First-principles data

1. Co1 Fe1 Mn2 in No. 119: MEAM (force field) (remark: without LO-TO splitting) highest zone-center phonon 242 cm-1
2. Hf3Ti3Ge2Si in P-62m: PET-OMat-S (machine-learned potential) (remark: without LO-TO splitting) highest zone-center phonon 443 cm-1
3. Ag1 Al1 Zr2 in No. 139: EAM (force field) (remark: without LO-TO splitting) highest zone-center phonon 234 cm-1
4. Pd4Cu3Al2 in P-3m1: EAM (force field) (remark: without LO-TO splitting) highest zone-center phonon 259 cm-1
5. Ba4 Mg5 Y1 in No. 123: PBEsol (remark: without LO-TO splitting) highest zone-center phonon 189 cm-1
6. RuCo2Ag in P3m1: SevenNet-0 (machine-learned potential) (remark: without LO-TO splitting) highest zone-center phonon 347 cm-1
7. scandium tantalate in No. 4: MACE-MPA-0 (machine-learned potential) (remark: without LO-TO splitting) highest zone-center phonon 792 cm-1
8. ordered Cd0.8Hg0.2S0.8Se0.2 in No. 44: PBEsol (remark: without LO-TO splitting) highest zone-center phonon 281 cm-1
9. Ba1 O6 Sc2 Sr2 in No. 139: SevenNet-l3i5 (machine-learned potential) (remark: without LO-TO splitting) highest zone-center phonon 673 cm-1
10. Cu1 Mg1 P1 in No. 186: PBEsol (remark: without LO-TO splitting) highest zone-center phonon 322 cm-1
11. Ba2 Ni2 Rh1 in No. 166: SevenNet-0 (machine-learned potential) (remark: without LO-TO splitting) highest zone-center phonon 236 cm-1
12. RuNi2Al3 in P4/mmm: PET-OMat-S (machine-learned potential) (remark: without LO-TO splitting) highest zone-center phonon 369 cm-1
13. Fe2 La1 N1 P1 in No. 63: SevenNet-l3i5 (machine-learned potential) (remark: without LO-TO splitting) highest zone-center phonon 390 cm-1
14. Pb7 Se6 Te1 in No. 12: PBEsol (remark: without LO-TO splitting) highest zone-center phonon 134 cm-1
15. Al1 Au3 Ga2 in No. 59: MACE-MPA-0 (machine-learned potential) (remark: without LO-TO splitting) highest zone-center phonon 283 cm-1
16. BaIrPdO6 in P312: PBEsol (remark: without LO-TO splitting) highest zone-center phonon 669 cm-1